Calculated properties

When tetragonal Cu2MnTiS4 (I-42m, #121) is calculated with r²SCAN+SOC, the μ_orb of Mn (spins ∥ [110]) is 0.004 μB and the Mn orbital magnetic moment (spin quantization axis along c) is 0.005 μB.